Simulation summary

Formula	System	Method	Remark	Thermodynamically stable charge state with E_F at the valence band maximum of amorphous InGaZnO4 [e]	Stable charge state with the Fermi level at the conduction band minimum of a-InGaZnO4 [e]
interstitial O near the interface of amorphous Al2O3 on amorphous InGaZnO4	3.0 Å into the amorphous InGaZnO4 from interface 2, bonded to 1 In + 1 O + 1 Zn at charge 0, bonded to 1 Al + 2 In + 1 Zn at charge -2	TASK	one site in one model; shallow levels aren't counted; includes a wider rearrangement of the stack; its depth differs with its charge	0.00	-2
O interstitial near the interface of noncrystalline SiO2 on noncrystalline InGaZnO4 (model 2)	6.3 Å into the amorphous InGaZnO4 from interface 2, bonded to 1 Ga + 1 In + 1 Zn at charge +2, bonded to 1 Ga + 1 In + 1 Zn at charge -2	DFT (r2SCAN)	one site in one model; shallow levels aren't counted; the defect moves or rebonds away from this site; its depth differs with its charge	1	-2
substitutional Ga on an Hf site near the amorphous HfO2/amorphous InGaZnO4 interface	z = 1.7 Å into a-HfO2 (z = 0 at interface 2), bonding neighbors: 6 O	HISS	one site in one model; shallow levels aren't counted	1	-1